With SCAN, we obtain for orthorhombic CdSnO3 in No. 62 (remark: doubtful: it includes the strain energy of another functional's geometry) an energy relative to the Cm phase of -121.0 meV per atom.
Calculations on Ag2NiSn in F-43m (-1% uniaxial strain along [001]) with DFT (PBE) yield an average DOS within approximately ±0.2 eV of the Fermi level of 0.456 states/eV per atom, an average electron speed at the Fermi level of 7.386 10⁵ m/s, an E_strain of 0.190 meV per atom and a σ (uniaxial, tension positive) of -0.196 GPa.